First-principles data

Calculations on SiSSe (C2/m, #12) with rVV10 yield a min. optical phonon freq. at Γ (imag. as negative) of 63.12 cm^-1.
Calculations on Ag3Cs3P2 (R-3m, #166) with DFT-PBEsol yield a min. optical phonon freq. at Γ (imag. as negative) of 43.37 cm^-1, an average ε∞ of 7.242 and a static refractive index n(0) averaged over directions of 2.691.